DFT results

In3GaPAs3 [Cm], +1% biaxial strain in the (001) plane by DFT-r2SCAN => maximum distance from P to its first-shell neighbors 2.599 angstrom, lattice strain perpendicular to the (001) planes -0.852 %
BGa₃N₃P [Cm], 9 GPa by DFT-r2SCAN => maximum distance from P to its first-shell neighbors 1.912 angstrom, dilatation ΔV/V -5.078 %
Al₈AsN₂P₄Sb [Amm2] by DFT-r2SCAN => maximum distance from P to its first-shell neighbors 2.373 angstrom
calcium silver gold phosphide (Ca₂Ag₇AuP₄) [Pm], biaxial ε∥ = +2.4%, (001) plane by DFT-r2SCAN => maximum distance from P to its first-shell neighbors 2.726 angstrom, lattice strain perpendicular to the (001) planes -2.213 %
In3BP4 [Imm2], -2.4% biaxial strain in the (001) plane by DFT-r2SCAN => maximum distance from P to its first-shell neighbors 2.594 angstrom, lattice strain perpendicular to the (001) planes 2.238 %
Ba4RhP [C2/m], +0.8% biaxial strain in the (001) plane by DFT-r2SCAN => maximum distance from P to its first-shell neighbors 3.158 angstrom, lattice strain perpendicular to the (001) planes -0.575 %
lanthanum platinum phosphide (La₂Pt₈P) [Amm2], [100] axis strained uniaxially by +1.6% by DFT-r2SCAN => maximum distance from P to its first-shell neighbors 2.465 angstrom, strain averaged over the two transverse directions -0.513 %
ordered Ga₀.₃₇₅Al₀.₆₂₅P₀.₁₂₅As₀.₈₇₅ [Pm], [001] axis strained uniaxially by -0.8% by DFT-HSE06 => maximum distance from P to its first-shell neighbors 2.413 angstrom, strain averaged over the two transverse directions 0.175 %
InGa4AlP6 [Pmm2] by DFT-HSE06 => maximum distance from P to its first-shell neighbors 2.516 angstrom
CsH₂O₈P₂Sc [P2₁/c], [100] axis strained uniaxially by +4.5% by DFT-r2SCAN => maximum distance from P to its first-shell neighbors 1.608 angstrom, strain averaged over the two transverse directions -1.183 %
chromium ruthenium phosphide (CrRuP) [Pnma] by DFT-r2SCAN => maximum distance from P to its first-shell neighbors 2.665 angstrom
Ba2Ge2AsP3 [C2], -1.6% uniaxial strain along [001] by DFT-HSE06 => maximum distance from P to its first-shell neighbors 2.339 angstrom, strain averaged over the two transverse directions 0.624 %
orthorhombic CdP₂, 3 GPa by DFT-HSE06 => maximum distance from P to its first-shell neighbors 2.178 angstrom, dilatation ΔV/V -4.288 %
Cl₃OP [Pmn2₁], 4.5 GPa by HSE06+D3 => maximum distance from P to its first-shell neighbors 1.451 angstrom, dilatation ΔV/V -27.65 %
ordered In₀.₂₅Al₀.₇₅P [Amm2] by DFT-PBEsol => maximum distance from P to its first-shell neighbors 2.511 angstrom
wurtzite-derived Mg₂N₃P, [010] axis strained uniaxially by +1.2% by DFT-HSE06 => maximum distance from P to its first-shell neighbors 1.682 angstrom, strain averaged over the two transverse directions -0.393 %